With r2SCAN+rVV10//rev-vdW-DF2, we obtain for O atom adsorbed on Rh(111) at a Cl precoverage of 6.0 nm⁻² (1.01 nm² of surface per periodic cell) (remark: the same calculation in rev-vdW-DF2 missed its lab check on clean surfaces; the slab's lower magnetic state isn't used) a formation energy w.r.t. H2O(g) + H2(g) of 0.80 eV and a change in E_ads with respect to the pristine surface (positive = less strongly bound) of 0.63 eV.
Calculations on the reaction Ni(EtCp)2(g) + Al(C2H5)3(g) → NiAl(s) + 2 cyclo[C(CHCH3)CHCHCHCH](g) + 3 C2H4(g) + 5/2 H2(g) with r2SCAN+rVV10//rev-vdW-DF2 (remark: this method missed its lab check, putting depositions too far uphill) yield an electronic energy of reaction of 3.69 eV, a reaction free energy at 200 °C with each gas at 1 bar of -0.54 eV, a reaction free energy at 300 °C with each gas at 1 bar of -1.27 eV and a reaction free energy at 400 °C with each gas at 1 bar of -2.00 eV.
With DFT (r2SCAN), we obtain for hexagonal AlCV2 [P6_3/mmc, no. 194] a mean net Bader charge per V atom of 1.00 e, a mean net Bader charge per Al atom of -0.28 e and a mean net Bader charge per C atom of -1.73 e.
With DFT-PBEsol, we obtain for randomly distributed B interstitials in cubic Cu [Fm-3m, no. 225] (concentration of 2.9 per 100 host sites) an atomic RMSD from ideal lattice sites of 0.09 Å, a largest principal strain against the perfect crystal at equal volume (in any cell, uncertain by up to 2 points) of 0.6 % and a mean number of copper neighbours around an interstitial of 6.1.